[DFT (PBEsol)] cubic intermetallic Zr6AuGa [Pm-3, no. 200] (remark: without LO-TO splitting): top optical phonon = 250 cm-1
[HSE06 hybrid DFT] rhombohedral AgGeP [R3m, no. 160]: calculated smallest direct gap = 1.912 eV